NaCl-type ScP by HSE06 (remark: doubtful: it includes the strain energy of another functional's geometry) → energy relative to the NiAs type structure -112.9 meV/atom
zinc-blende SnTe by PBEsol → energy relative to the NiAs type structure 299.4 meV/atom
tetragonal NbS [I4_1md] by LDA (VWN) (remark: doubtful: it includes the strain energy of another functional's geometry) → energy relative to the NiAs type structure 7.54 meV/atom